Simulation summary

[r2SCAN+rVV10] rhombohedral FeLa2LiO6 (No. 148), P incorporated on the Li sublattice, 1/4 substitution (remark: not the ground state): total spin moment per cell = 14 Bohr magnetons, maximum site-projected spin moment = 3.118 Bohr magnetons
[TM] cubic Hf3O8Ti (No. 215), P incorporated on the O sublattice (3-fold site), 1/16 substitution: total spin moment per cell = 1 Bohr magnetons, maximum site-projected spin moment = 0.275 Bohr magnetons